Computed values

Task: estimate the r²SCAN, against HSE06's band edges result for the point defect Fe_i in hexagonal lanthanum oxide (P-3m1, #164).
Answer: donor depth below Ec 1.13 eV and trap depth of the deepest defect level, relative to the nearest band edge 2.57 eV

Task: estimate the r²SCAN, against HSE06's band edges result for the point defect Li_Mg in trigonal Bi2Mg4O9 (P-3c1, #165).
Answer: donor depth below Ec 1.79 eV, trap depth of the deepest defect level, relative to the nearest band edge 1.08 eV and dopant acceptor level above the VBM 1.08 eV